## tantalum impurity at the (11-23)[1-100] symmetric tilt boundary in hexagonal close-packed ruthenium, solute coverage of one atom per 0.83 nm²
r²SCAN results
remark: not checked against measurements; the host has moments that may be an artifact
E(solute at its as-cleaved free-surface site) − E(solute on a substitutional site in bulk Ru): -0.27 eV